## platinum zirconium oxide Pt2ZrO6 [P-31m]
r2SCAN meta-GGA results
static dielectric constant ε0: 18.2

## barium indium fluoride BaIn2F8 [C2/m]
r2SCAN meta-GGA results
static dielectric constant ε0: 9.1

## copper indium aluminum selenide Cu4In3AlSe8 [P1]
r2SCAN meta-GGA results
static dielectric constant ε0: 12.8

## AcOBr [P4/nmm]
r2SCAN meta-GGA results
static dielectric constant ε0: 13.2

## AgInSeS [Cc]
r2SCAN and r2SCAN+rVV10 results
static dielectric constant ε0: 10.5